{"formula": "amorphous InGaZnO4", "case": "O atom (bonded to 2 In, 1 Ga and 1 Zn; 2.93 Å from the defect) at an O vacancy holding one H (charge -1; as H on metal; the missing O was bonded to 1 In, 1 Ga and 1 Zn; nearest metals Zn at 2.0 Å, In at 2.1 Å, Ga at 2.2 Å, Ga at 2.6 Å and Ga at 2.9 Å)", "xc": "LAK on r2SCAN geometries", "remark": "such values missed their lab check; a learned potential made the glass; it may ionize in a larger cell; metals trap two of the electrons, and in HSE06 such forms are almost never as stable as charge +1; the sign means little, as η is near 1", "¹⁷O C_Q [MHz]": -2.51}
{"formula": "bare Mo(110)", "case": "MoOCl4 adsorbed on a full inhibitor layer of (dimethylamino)trimethylsilane (bound by SiMe3(NMe2) → SiC5H14N* + ½ H2; 2.0 per nm²), less one molecule per cell,, 1.54 nm² cell", "xc": "r2SCAN+rVV10", "closest O···Mo contact, O of the molecule to Mo of the surface [Å]": 2.10, "closest Mo···Mo contact between the adsorbed molecule and the surface [Å]": 2.81, "Mo height of the precursor above the pristine layer's top heavy atom [Å]": -2.8, "Q_Bader(adsorbate) [e]": -2.67}
{"formula": "α-cristobalite SiO2(101) with a single-silanol density of 4.9 nm⁻²", "case": "reaction O-H* + SiMeCl3 → O-SiMeCl2* + HCl (first ligand exchange), periodic cell with a 1.63 nm² cross section", "xc": "HSE06-D3(BJ)//r2SCAN+rVV10 with a CCSD(T) cluster correction", "remark": "r2SCAN+rVV10 missed its lab check on barriers", "barrier height ΔE‡ referenced to the adsorbed reactant state [eV]": 0.93, "TS energy relative to isolated reactants [eV]": 0.36, "reverse activation barrier Ea,r with respect to the adsorbed products [eV]": 1.44, "overall kinetic barrier (largest E_later − E_earlier over all pairs of states, counting desorption) [eV]": 0.93}
{"formula": "NH3-aided breaking of the Si-Si bond by H2O under aqueous conditions in silicon modeled as the cluster SiH2(SiH3)-SiH3", "case": "3 additional explicit H₂O, etchant at 1 mol L⁻¹, associative reaction path", "xc": "LC-ωPBE-D3(BJ)/SMD//B3LYP-D4", "remark": "this method missed its lab check", "Δ‡G at 25 °C (greatest increase from the reactants or any preceding local minimum) [kJ mol⁻¹]": 92.8, "decadic logarithm of the Eyring–Polanyi rate per bond in s⁻¹ at 25 °C with etchant at 1 mol dm⁻³": -3.5}